Calculated properties

When Al2In3AsSb4 [R3m] is calculated with BEEF-vdW, the volume per atom is 33.1 Å³/atom.
We ran PET-OMat-S (machine-learned potential) on Ti2PtAl3 [Cmmm] and found that its volume per atom is 15.6 Å³/atom.